Task: estimate the r2SCAN shifted to the HSE06 gap result for Rb2HAsO4·2H2O in P21/c.
Answer: E_onset (direct absorption, α = 1/μm) 6.60 eV, calculated E_onset − Eg 0.55 eV, E_onset (direct absorption, α = 10/μm) 7.16 eV, optical absorption coefficient for vertical transitions at a wavelength of 589 nm 0.00 per μm and limiting efficiency of a 0.5-micrometre-thick solar cell based on the direct absorption spectrum 0.0 %

Q: What does r2SCAN+rVV10 shifted to the HSE06 gap give for C10H10F6N2Ti in Ibam?
A: The E_onset (direct absorption, α = 1/μm) is 4.54 eV, the calculated E_onset − Eg is 0.00 eV, the E_onset (direct absorption, α = 10/μm) is 4.54 eV, the optical absorption coefficient for vertical transitions at a wavelength of 589 nm is 0.00 per μm and the limiting efficiency of a 0.5-micrometre-thick solar cell based on the direct absorption spectrum is 0.0 %.

Q: What does r2SCAN+rVV10 shifted to the HSE06 gap give for AcTeI in Pmmn?
A: The E_onset (direct absorption, α = 1/μm) is 3.31 eV, the calculated E_onset − Eg is 0.49 eV, the E_onset (direct absorption, α = 10/μm) is 3.40 eV, the optical absorption coefficient for vertical transitions at a wavelength of 589 nm is 0.00 per μm and the limiting efficiency of a 0.5-micrometre-thick solar cell based on the direct absorption spectrum is 2.0 %.

Task: estimate the r2SCAN shifted to the HSE06 gap result for hexagonal Y2O2S in P-3m1.
Answer: E_onset (direct absorption, α = 1/μm) 4.77 eV, calculated E_onset − Eg 0.63 eV, E_onset (direct absorption, α = 10/μm) 5.50 eV, optical absorption coefficient for vertical transitions at a wavelength of 589 nm 0.00 per μm and limiting efficiency of a 0.5-micrometre-thick solar cell based on the direct absorption spectrum 0.0 %

Task: estimate the r2SCAN shifted to the HSE06 gap result for LiScMo2O8 in P-3m1.
Answer: E_onset (direct absorption, α = 1/μm) 5.35 eV, calculated E_onset − Eg 0.14 eV, E_onset (direct absorption, α = 10/μm) 5.44 eV, optical absorption coefficient for vertical transitions at a wavelength of 589 nm 0.00 per μm and limiting efficiency of a 0.5-micrometre-thick solar cell based on the direct absorption spectrum 0.0 %

Task: estimate the r2SCAN+U shifted to the HSE06 gap result for tavorite-type Li2FeV(PO4)2F2.
Answer: E_onset (direct absorption, α = 1/μm) 2.81 eV, calculated E_onset − Eg 0.04 eV, E_onset (direct absorption, α = 10/μm) 4.02 eV, optical absorption coefficient for vertical transitions at a wavelength of 589 nm 0.00 per μm and limiting efficiency of a 0.5-micrometre-thick solar cell based on the direct absorption spectrum 4.6 %

Task: estimate the r2SCAN shifted to the HSE06 gap result for La3ReO8 in Cmcm.
Answer: E_onset (direct absorption, α = 1/μm) 3.27 eV, calculated E_onset − Eg 0.05 eV, E_onset (direct absorption, α = 10/μm) 3.58 eV, optical absorption coefficient for vertical transitions at a wavelength of 589 nm 0.00 per μm and limiting efficiency of a 0.5-micrometre-thick solar cell based on the direct absorption spectrum 2.3 %

Task: estimate the r2SCAN shifted to the HSE06 gap result for 54R-ZnS.
Answer: E_onset (direct absorption, α = 1/μm) 3.42 eV, calculated E_onset − Eg 0.03 eV, E_onset (direct absorption, α = 10/μm) 4.60 eV, optical absorption coefficient for vertical transitions at a wavelength of 589 nm 0.00 per μm and limiting efficiency of a 0.5-micrometre-thick solar cell based on the direct absorption spectrum 1.6 %

Q: What does r2SCAN+rVV10 shifted to the HSE06 gap give for C14H19NO4S in P21?
A: The E_onset (direct absorption, α = 1/μm) is 4.93 eV, the calculated E_onset − Eg is 0.06 eV, the E_onset (direct absorption, α = 10/μm) is 5.54 eV, the optical absorption coefficient for vertical transitions at a wavelength of 589 nm is 0.00 per μm and the limiting efficiency of a 0.5-micrometre-thick solar cell based on the direct absorption spectrum is 0.0 %.

Q: What does r2SCAN shifted to the HSE06 gap give for ZnAl2Se4 in I-4?
A: The E_onset (direct absorption, α = 1/μm) is 3.33 eV, the calculated E_onset − Eg is 0.03 eV, the E_onset (direct absorption, α = 10/μm) is 4.23 eV, the optical absorption coefficient for vertical transitions at a wavelength of 589 nm is 0.00 per μm and the limiting efficiency of a 0.5-micrometre-thick solar cell based on the direct absorption spectrum is 2.0 %.

Q: What does r2SCAN shifted to the HSE06 gap + SOC give for SrPbSn2Br8 in P2/m?
A: The E_onset (direct absorption, α = 1/μm) is 2.84 eV, the calculated E_onset − Eg is 0.20 eV, the E_onset (direct absorption, α = 10/μm) is 3.08 eV, the optical absorption coefficient for vertical transitions at a wavelength of 589 nm is 0.00 per μm and the limiting efficiency of a 0.5-micrometre-thick solar cell based on the direct absorption spectrum is 5.9 %.

Q: What does r2SCAN shifted to the HSE06 gap give for BaMgZnV2O8 in Iba2?
A: The E_onset (direct absorption, α = 1/μm) is 4.87 eV, the calculated E_onset − Eg is 0.07 eV, the E_onset (direct absorption, α = 10/μm) is 5.09 eV, the optical absorption coefficient for vertical transitions at a wavelength of 589 nm is 0.00 per μm and the limiting efficiency of a 0.5-micrometre-thick solar cell based on the direct absorption spectrum is 0.0 %.

Q: What does r2SCAN shifted to the HSE06 gap give for Na4LaCe3S8 in R-3m?
A: The E_onset (direct absorption, α = 1/μm) is 3.02 eV, the calculated E_onset − Eg is 0.04 eV, the E_onset (direct absorption, α = 10/μm) is 5.34 eV, the optical absorption coefficient for vertical transitions at a wavelength of 589 nm is 0.00 per μm and the limiting efficiency of a 0.5-micrometre-thick solar cell based on the direct absorption spectrum is 3.8 %.

Task: estimate the r2SCAN+rVV10 shifted to the HSE06 gap result for Cs5HBr4 in I4/mmm.
Answer: E_onset (direct absorption, α = 1/μm) 3.97 eV, calculated E_onset − Eg 0.15 eV, E_onset (direct absorption, α = 10/μm) 4.79 eV, optical absorption coefficient for vertical transitions at a wavelength of 589 nm 0.00 per μm and limiting efficiency of a 0.5-micrometre-thick solar cell based on the direct absorption spectrum 0.0 %

Q: What does r2SCAN+rVV10 shifted to the HSE06 gap give for CsBaPS4 in Pnma?
A: The E_onset (direct absorption, α = 1/μm) is 4.00 eV, the calculated E_onset − Eg is 0.62 eV, the E_onset (direct absorption, α = 10/μm) is 4.86 eV, the optical absorption coefficient for vertical transitions at a wavelength of 589 nm is 0.00 per μm and the limiting efficiency of a 0.5-micrometre-thick solar cell based on the direct absorption spectrum is 0.1 %.

Task: estimate the r2SCAN shifted to the HSE06 gap result for ScIrF6 in R-3.
Answer: E_onset (direct absorption, α = 1/μm) 4.35 eV, calculated E_onset − Eg 0.11 eV, E_onset (direct absorption, α = 10/μm) 5.72 eV, optical absorption coefficient for vertical transitions at a wavelength of 589 nm 0.00 per μm and limiting efficiency of a 0.5-micrometre-thick solar cell based on the direct absorption spectrum 0.0 %

Q: What does r2SCAN+U shifted to the HSE06 gap give for MnAuO3 in P21/m?
A: The E_onset (direct absorption, α = 1/μm) is 3.01 eV, the calculated E_onset − Eg is 0.24 eV, the E_onset (direct absorption, α = 10/μm) is 3.63 eV, the optical absorption coefficient for vertical transitions at a wavelength of 589 nm is 0.00 per μm and the limiting efficiency of a 0.5-micrometre-thick solar cell based on the direct absorption spectrum is 4.3 %.

Task: estimate the r2SCAN shifted to the HSE06 gap + SOC result for Bi5O7Br in Cmce.
Answer: E_onset (direct absorption, α = 1/μm) 3.77 eV, calculated E_onset − Eg 0.19 eV, E_onset (direct absorption, α = 10/μm) 4.04 eV, optical absorption coefficient for vertical transitions at a wavelength of 589 nm 0.00 per μm and limiting efficiency of a 0.5-micrometre-thick solar cell based on the direct absorption spectrum 0.4 %

Task: estimate the r2SCAN shifted to the HSE06 gap result for K6InF12 in R-3.
Answer: E_onset (direct absorption, α = 1/μm) 3.65 eV, calculated E_onset − Eg 0.18 eV, E_onset (direct absorption, α = 10/μm) 5.06 eV, optical absorption coefficient for vertical transitions at a wavelength of 589 nm 0.00 per μm and limiting efficiency of a 0.5-micrometre-thick solar cell based on the direct absorption spectrum 0.5 %

Task: estimate the r2SCAN shifted to the HSE06 gap result for LiNpF4 in C2/c.
Answer: E_onset (direct absorption, α = 1/μm) 4.05 eV, calculated E_onset − Eg 0.02 eV, E_onset (direct absorption, α = 10/μm) 5.73 eV, optical absorption coefficient for vertical transitions at a wavelength of 589 nm 0.00 per μm and limiting efficiency of a 0.5-micrometre-thick solar cell based on the direct absorption spectrum 0.0 %

Task: estimate the r2SCAN+U shifted to the HSE06 gap result for calcite-type FeBO3 in R-3c.
Answer: E_onset (direct absorption, α = 1/μm) 3.73 eV, calculated E_onset − Eg 0.06 eV, E_onset (direct absorption, α = 10/μm) 3.92 eV, optical absorption coefficient for vertical transitions at a wavelength of 589 nm 0.00 per μm and limiting efficiency of a 0.5-micrometre-thick solar cell based on the direct absorption spectrum 0.5 %

Q: What does r2SCAN+U shifted to the HSE06 gap give for BaCo2V2O8 in I41/acd?
A: The E_onset (direct absorption, α = 1/μm) is 3.84 eV, the calculated E_onset − Eg is 0.04 eV, the E_onset (direct absorption, α = 10/μm) is 4.00 eV, the optical absorption coefficient for vertical transitions at a wavelength of 589 nm is 0.00 per μm and the limiting efficiency of a 0.5-micrometre-thick solar cell based on the direct absorption spectrum is 0.2 %.

Q: What does r2SCAN+U shifted to the HSE06 gap give for CsMn2V2O7Cl in Pma2?
A: The E_onset (direct absorption, α = 1/μm) is 3.19 eV, the calculated E_onset − Eg is 0.03 eV, the E_onset (direct absorption, α = 10/μm) is 3.33 eV, the optical absorption coefficient for vertical transitions at a wavelength of 589 nm is 0.00 per μm and the limiting efficiency of a 0.5-micrometre-thick solar cell based on the direct absorption spectrum is 2.7 %.

Q: What does r2SCAN+rVV10 shifted to the HSE06 gap give for C3H11IN2 in P21/c?
A: The E_onset (direct absorption, α = 1/μm) is 5.66 eV, the calculated E_onset − Eg is 0.02 eV, the E_onset (direct absorption, α = 10/μm) is 5.99 eV, the optical absorption coefficient for vertical transitions at a wavelength of 589 nm is 0.00 per μm and the limiting efficiency of a 0.5-micrometre-thick solar cell based on the direct absorption spectrum is 0.0 %.

Task: estimate the r2SCAN+rVV10 shifted to the HSE06 gap result for SnICl in Pnma.
Answer: E_onset (direct absorption, α = 1/μm) 3.18 eV, calculated E_onset − Eg 0.03 eV, E_onset (direct absorption, α = 10/μm) 3.45 eV, optical absorption coefficient for vertical transitions at a wavelength of 589 nm 0.00 per μm and limiting efficiency of a 0.5-micrometre-thick solar cell based on the direct absorption spectrum 2.9 %

Q: What does r2SCAN shifted to the HSE06 gap give for CaScF5 in C2/c?
A: The E_onset (direct absorption, α = 1/μm) is 9.21 eV, the calculated E_onset − Eg is 0.24 eV, the E_onset (direct absorption, α = 10/μm) is 9.38 eV, the optical absorption coefficient for vertical transitions at a wavelength of 589 nm is 0.00 per μm and the limiting efficiency of a 0.5-micrometre-thick solar cell based on the direct absorption spectrum is 0.0 %.

Q: What does r2SCAN+rVV10 shifted to the HSE06 gap give for CdGa2Se2S2 in C2?
A: The E_onset (direct absorption, α = 1/μm) is 2.89 eV, the calculated E_onset − Eg is 0.10 eV, the E_onset (direct absorption, α = 10/μm) is 3.83 eV, the optical absorption coefficient for vertical transitions at a wavelength of 589 nm is 0.00 per μm and the limiting efficiency of a 0.5-micrometre-thick solar cell based on the direct absorption spectrum is 6.1 %.

Q: What does r2SCAN+rVV10 shifted to the HSE06 gap give for C7H12Cl6N6O6 in C2?
A: The E_onset (direct absorption, α = 1/μm) is 5.85 eV, the calculated E_onset − Eg is 0.40 eV, the E_onset (direct absorption, α = 10/μm) is 5.91 eV, the optical absorption coefficient for vertical transitions at a wavelength of 589 nm is 0.00 per μm and the limiting efficiency of a 0.5-micrometre-thick solar cell based on the direct absorption spectrum is 0.0 %.

Q: What does r2SCAN+rVV10 shifted to the HSE06 gap give for C9H12O4 in P-1?
A: The E_onset (direct absorption, α = 1/μm) is 4.81 eV, the calculated E_onset − Eg is 0.14 eV, the E_onset (direct absorption, α = 10/μm) is 6.05 eV, the optical absorption coefficient for vertical transitions at a wavelength of 589 nm is 0.00 per μm and the limiting efficiency of a 0.5-micrometre-thick solar cell based on the direct absorption spectrum is 0.0 %.

Task: estimate the r2SCAN+rVV10 shifted to the HSE06 gap result for C6H10NO5P in P-1.
Answer: E_onset (direct absorption, α = 1/μm) 4.95 eV, calculated E_onset − Eg 0.10 eV, E_onset (direct absorption, α = 10/μm) 5.27 eV, optical absorption coefficient for vertical transitions at a wavelength of 589 nm 0.00 per μm and limiting efficiency of a 0.5-micrometre-thick solar cell based on the direct absorption spectrum 0.0 %

Task: estimate the r2SCAN+rVV10 shifted to the HSE06 gap result for Zn(H2PO4)2·2H2O in P21/c.
Answer: E_onset (direct absorption, α = 1/μm) 8.00 eV, calculated E_onset − Eg 0.95 eV, E_onset (direct absorption, α = 10/μm) 8.83 eV, optical absorption coefficient for vertical transitions at a wavelength of 589 nm 0.00 per μm and limiting efficiency of a 0.5-micrometre-thick solar cell based on the direct absorption spectrum 0.0 %

Q: What does r2SCAN shifted to the HSE06 gap give for ZnCm6Si2S14 in P3?
A: The E_onset (direct absorption, α = 1/μm) is 3.13 eV, the calculated E_onset − Eg is 0.16 eV, the E_onset (direct absorption, α = 10/μm) is 3.46 eV, the optical absorption coefficient for vertical transitions at a wavelength of 589 nm is 0.00 per μm and the limiting efficiency of a 0.5-micrometre-thick solar cell based on the direct absorption spectrum is 3.2 %.